Computed values

Compound & System & Method & Remark & Partial charge of the reacting O atom at the transition state from Bader analysis [e] & Partial charge of the reacting H atom at the transition state from Bader analysis [e] & Partial charge of the reacting Ru atom at the transition state from Bader analysis [e] & Partial charge of the reacting C atom at the transition state from Bader analysis [e] \\
\hline
a-SiO$_{2}$ with a surface OH coverage of 4.1 per nm² & reaction O-H* + Ru(dmbd)(CO)3 → O-Ru(CO)3(dmbd·H)* (Ru(dmbd)(CO)3 = tricarbonyl(2,3-dimethylbutadiene)ruthenium) at a full inhibitor layer of acetic acid (bound by AcOH + OH* → C2H3O2* + H2O; 3.4 per nm²), surface cell area 1.45 nm² & r2SCAN+rVV10 & one patch of a glass that a learned potential made; the slab has a lower form & -1.46 & 0.46 & 1.05 & -0.36 \\